short-circuited Mo(110)/ZrO₂(001)/Mo(110) capacitor with a polar Pca2_1 film, 8 cation planes thick, bcc Mo strained to fit the film, abrupt single-domain model, polarization counted from cubic fluorite, with 1/2 O added for each outermost cation at its top interface, polarized toward the top interface
functional: LDA on r2SCAN+rVV10 geometries
remark: not checked against measurements; includes any change in the interface's reconstruction
energy change from the stoichiometric interface (relative to O2 at 0 K, uncorrected): -4.62 eV per O added

a shorted capacitor of polar (Pca21) HfO2 (001) between Ti-ended TiN(111) electrodes, 8 cation planes thick, rock-salt TiN strained to fit the film, abrupt single-domain model, polarization counted from cubic fluorite, with 1 O added for each outermost cation at its top interface, polarized away from the top interface
functional: LDA on r2SCAN+rVV10 geometries
remark: not checked against measurements; includes any change in the interface's reconstruction
energy change from the stoichiometric interface (relative to O2 at 0 K, uncorrected): -5.29 eV per O added